compound; symmetry; theory; computed band-gap energy [eV]
Sr2CuZn2P3; P63/mmc; HSE06 hybrid DFT; 0.81